Calculated properties

hexagonal delafossite CuScO2, under +4.5% shear between [11-20] and [1-100]; HSE; calculated electronic band gap: 3.6 eV [lab value: unstrained CuScO2 (phase not stated): band gap = 3.5 eV]
LiAgMoO4 [I-4]; HSE; calculated direct band gap: 4.458 eV
BaGe3Te4 [Pm], +1.5% (100) biaxial strain; GGA-PBEsol; hole effective mass mh* harmonically averaged over directions: 0.179 m0; total energy per atom referenced to zero strain: 2.660 meV atom⁻¹; ⟨σ∥⟩ (tension positive): 0.948 GPa
B2 TaRu [Pm-3m], at 3 GPa; DFT-LDA; density of electronic states g(E) within roughly 0.2 eV on either side of the Fermi level: 1.469 states/eV per atom; Fermi velocity averaged over the Fermi surface: 3.656 10⁵ m/s
Hf3S2Se2Te2 [P3m1]; DFT-LDA; density of electronic states g(E) within roughly 0.2 eV on either side of the Fermi level: 0.236 states/eV per atom
SnSiGeO6 [P1], +1.6% (010) biaxial strain; r²SCAN (remark: doubtful); hole effective mass mh* harmonically averaged over directions: 4.377 m0
alpha-Y2Si2O7; optB88-vdW; calculated electronic band gap: 4.9 eV
Hf2Te3SeCl4 [Cm], using the Hf2Te3SCl4 cell parameters; rev-vdW-DF2; calculated electronic band gap: 0.0 eV